First-principles data

DFT-r2SCAN gives the tantalum titanium carbide TaTiC2 [P-6m2] a density of 9.587 g/cm³, a mean distance to the nearest neighbour of 2.164 Å, a lattice constant a of 4.892 Å, a lattice constant c of 6.339 Å and a mean distance from the Ti site to its 6 nearest neighbours of 2.114 Å.
M11-L predicts that beta-Ga2O3 [C2/m] (+2% uniaxial strain along [010]) has a computed band gap of 2.63 eV. Experimentally, unstrained Ga2O3 (C2/m) has a band gap of 4.9 eV (direct).
DD-RSH-CAM predicts that KRb3Pd2H4 [Amm2] (-2.4% uniaxial strain along [010]) has a computed band gap of 2.27 eV.
MACE-MPA-0 (machine-learned potential) gives the copper silicide Cu3Si [Cmmm] (remark: doubtful: it relaxed to a cell whose proportions differ from the given one's by over 8%) a volume of 12.1 Å³ per atom.
SevenNet-0 (machine-learned potential) gives the magnesium titanium oxide Mg6TiO8 [Fm-3m] (-0.75% uniaxial strain along [001]) a lowest optical phonon at the zone centre (negative if imaginary) of 157.7 cm⁻¹.
rev-vdW-DF2 predicts that the tantalum ruthenium silicide TaRu2Si [P4/mmm] (on the lattice of WRu2Si) has a density of states within about 0.2 eV of the Fermi level of 0.718 states/eV per atom and a mean Fermi velocity of 4.873 10⁵ m/s.
DFT-PBEsol predicts that Ga5SbAs4 [I-4] (remark: doubtful: the gap is so narrow that the bands may be inverted) has a hole mass (harmonic mean over directions) of 0.050 m_e.
r2SCAN+D3(BJ)+SOC predicts that the barium hafnium phosphide BaHfP2 [C2/m] has a volume of 24.2 Å³ per atom.
r2SCAN-L gives the tantalum zirconium titanium nitride Ta2ZrTiN4 [Cmmm] (remark: doubtful: the k-mesh, or the interpolation on it, may be too coarse) a density of states within about 0.2 eV of the Fermi level of 0.399 states/eV per atom.
DFT-PBEsol predicts that the barium tantalum tin oxide Ba2TaSnO6 [P4/mmm] has a lowest optical phonon at the zone centre (negative if imaginary) of -36.31 cm⁻¹.
optB86b-vdW gives Ga3AsSb2 [P3m1] (at 8 GPa) a density of states within about 0.2 eV of the Fermi level of 0.026 states/eV per atom.
DFT-PBEsol gives SrSiO3 [Pm-3m] (-2.4% uniaxial strain along [110], other dimensions held) an energy relative to the unstrained cell of 9.248 meV/atom and a uniaxial stress, positive in tension of -12.44 GPa.
PET-OMat-S (machine-learned potential) gives Ta2GaC [R3m] a lowest optical phonon at the zone centre (negative if imaginary) of 108.5 cm⁻¹.
PET-OMAD-S (machine-learned potential) gives MgTiN2 [R-3m] (+3% biaxial strain in the (0001) plane) an energy relative to the unstrained cell of 26.92 meV/atom and a mean in-plane stress, positive in tension of 14.14 GPa.
DFT-HSE06 gives HfPt5Al [P4/mmm] (remark: doubtful: it includes the strain energy of another functional's geometry) a formation energy of -1.14 eV per atom.
DFT-r2SCAN predicts that calcite CaCO3 [R-3c] (at 16 GPa) has a computed band gap of 5.82 eV.